First-principles data

- the aqueous cleavage of the Si-O bond of Si(OH)3-OGe(OH)3 (a cluster model of SiGe's oxide) by H2PO4⁻, 3 further explicit waters, etchant at 1 mol/L, associative path: ωB97M-V/SMD//B3LYP-D4 (remark: this method missed its lab check) Gibbs energy barrier at 25 °C (largest rise from the reactants or any minimum reached first) 60.7 kJ/mol, log10 of the Eyring rate per bond in s⁻¹ (25 °C, 1 mol/L of etchant) 2.2, log10 of the second-order Eyring rate constant per bond in L mol⁻¹ s⁻¹ (25 °C, dilute limit) 3.7
- the aqueous cleavage of the Si-O bond of Si(OSiH3)(OH)F-OSiH3 (a cluster model of SiO2) by OH⁻ with N(CH3)4⁺, 3 further explicit waters, etchant at 1 mol/L, its parts already together, associative path: r2SCAN-D4/SMD//B3LYP-D4 (remark: this method missed its lab check) Gibbs energy barrier at 25 °C (largest rise from the reactants or any minimum reached first) 55.5 kJ/mol, log10 of the Eyring rate per bond in s⁻¹ (25 °C, 1 mol/L of preassociated etchant) 3.1
- reaction of Si(NH2)3-N(SiH3)2 (cluster model of silicon nitride) with H2O2 in water that cleaves the Si-N bond of the cluster while leaving the O-O bond of H2O2 intact, microsolvated by 3 extra waters, 1 mol/L etchant, associative route: LC-ωPBE-D3(BJ)/SMD//B3LYP-D4 (remark: this method missed its lab check; probably overstates the barrier, as another protonated group would leave first; rough, as its top isn't a saddle; ωB97M-V's Si-N barriers are far below those from measured etch rates) Gibbs energy barrier at 25 °C (largest rise from the reactants or any minimum reached first, even off the path) 84.6 kJ/mol, log10 of the Eyring rate per bond in s⁻¹ (25 °C, 1 mol/L of etchant) -2.0
- the aqueous cleavage of the Ta-O bond of TaO(OH)2-OTaO(OH)2 (a cluster model of Ta2O5) by NH2OH (by its O), 3 further explicit waters, etchant at 1 mol/L, a path on which the metal first binds the new group: r2SCAN-D4/SMD//B3LYP-D4 (remark: this method missed its lab check; the metal has fewer neighbors than in many solids, so may react far more easily than its film; the metal may hold too few waters; ωB97M-V's barriers on metals are below measured ones; forms with a further bridge, which can be much lower, were left out) Gibbs energy barrier at 25 °C (largest rise from the reactants or any minimum reached first) 61.2 kJ/mol, log10 of the Eyring rate per bond in s⁻¹ (25 °C, 1 mol/L of etchant) 2.1
- scission by aqueous HF2⁻ of the Ge–N bond in a GeF3-NHGe(OH)3 cluster modeling the oxidized surface of germanium nitride, 3 additional explicit water molecules, 1 M etchant, associative pathway, not the lowest path found: r2SCAN-D4/SMD//B3LYP-D4 (remark: this method missed its lab check; rough, as a constrained structure stands in for a saddle) Gibbs energy barrier at 25 °C (largest rise from the reactants or any minimum reached first) 53.7 kJ/mol
- the aqueous cleavage of the Sc-O bond of ScCl2(H2O)-OSc(OH)2(H2O) (a cluster model of Sc2O3) by H2O2 (keeping its O-O bond), 3 further explicit waters, etchant at 1 mol/L, a path on which the metal first binds the new group: r2SCAN-D4/SMD//B3LYP-D4 (remark: this method missed its lab check; the metal has fewer neighbors than in many solids, so may react far more easily than its film; the metal may hold too few waters; ωB97M-V's barriers on metals are below measured ones; forms with a further bridge, which can be much lower, were left out) Gibbs energy barrier at 25 °C (largest rise from the reactants or any minimum reached first) 45.4 kJ/mol, log10 of the Eyring rate per bond in s⁻¹ (25 °C, 1 mol/L of etchant) 4.8
- Si–N bond cleavage by aqueous OH⁻ in the silicon nitride cluster model Si(OH)3-NH2, microsolvated by 6 extra waters, 1 mol/L etchant, associative route: ωB97M-V/C-PCM//B3LYP-D4 (remark: this method missed its lab check; ωB97M-V's Si-N barriers are far below those from measured etch rates) Gibbs energy barrier at 25 °C (largest rise from the reactants or any minimum reached first) 56.5 kJ/mol, log10 of the Eyring rate per bond in s⁻¹ (25 °C, 1 mol/L of etchant) 2.9
- aqueous cleavage of the B-O bond of B(OH)F-OSi(OH)3 (a cluster model of borosilicate glass) by two HF, microsolvated by 3 additional H2O, c(preassociated etchant) = 1 mol/L, competing associative path, not the lowest path found: LC-ωPBE-D3(BJ)/SMD//B3LYP-D4 (remark: this method missed its lab check) Gibbs energy barrier at 25 °C (largest rise from the reactants or any minimum reached first) 49.7 kJ/mol